First-principles data

| crystal | space group | system | method | remark | result |
|---|---|---|---|---|---|
| Rh-Cu compound RhCu8 | I4/mmm, No. 139 | (110) slab, 10.7 Å thick layer | DFT-PBEsol | - | surface energy γ 1.86 J m-2 |
| Ba-Pd-Al compound BaPd2Al | R-3m, No. 166 | - | DFT-r2SCAN | - | density of states N(E) averaged over approximately EF ± 0.4 eV 0.431 states/eV per atom |
| CdSn4Se5 | I4 | neutral Cd-on-Se antisite (next to 2 Cd and 4 Sn), 30-atom cell | DFT-HSE06 | - | calculated occupied-unoccupied gap 0.000 eV |
| Li3AgO4 (lithium silver oxide) | Pmmm, No. 47 | - | DFT-PBEsol | - | formation energy -0.94 eV atom⁻¹ |
| Mn-Pt compound MnPt8 | I4/mmm, No. 139 | - | DFT-PBEsol | - | density of states N(E) averaged over approximately EF ± 0.4 eV 1.157 states/eV per atom; spin polarization P close to the Fermi level 23.65 %; max. atomic spin moment ms 3.617 Bohr magnetons |
| TiVO4 | C2/m | - | MVS | doubtful | directionally averaged hole effective mass (harmonic mean) 2.795 m_0 |
| Ag6TeO6 | R-3, No. 148 | (11-20) slab, 10.3 Å thick layer | DFT-HSE06 | - | electron affinity χ 4.34 eV |
| ordered K0.5Na0.5C | Pnma, No. 62 | - | revPBE0 | - | calculated largest energy gap near the Fermi level 6.295 eV; calculated occupied-unoccupied gap 6.295 eV |
| Ca2MgPd2 | Immm | (100) surface, 10.8 Å film | DFT-HSE06 | - | WF 3.12 eV |
| GdDyV2O8 | I-4m2 | - | SevenNet-l3i5 (machine-learned potential) | - | K0 124 GPa |
| CuGeP2 | I-42d, No. 122 | (110) slab, 7.5 Å thick layer | PET-OMAD-S (machine-learned potential) | - | surface energy γ 0.89 J m-2 |
| Hf3Ge2 (hafnium germanide) | P4/mbm, No. 127 | Ir at the Ge position, 1/12 substitution | r2SCAN+SOC | - | density of states N(E) averaged over approximately EF ± 0.4 eV 0.628 states/eV per atom |